Computed values

We ran DFT (PBEsol) on Ir2PtNiAl4 [No. 99] (remark: without LO-TO splitting) and found that its highest-frequency Γ mode without LO–TO splitting is 432 cm^-1.
We ran MACE-MPA-0 (machine-learned potential) on CaNi4Si2 [No. 136] (remark: without LO-TO splitting) and found that its highest-frequency Γ mode without LO–TO splitting is 333 cm^-1.
When Cd3ZnSTe3 [R3m] is calculated with DFT (PBEsol) (remark: without LO-TO splitting), the highest-frequency Γ mode without LO–TO splitting is 268 cm^-1.
We ran DFT (PBEsol) on RbK2P [No. 225] (remark: without LO-TO splitting) and found that its highest-frequency Γ mode without LO–TO splitting is 133 cm^-1.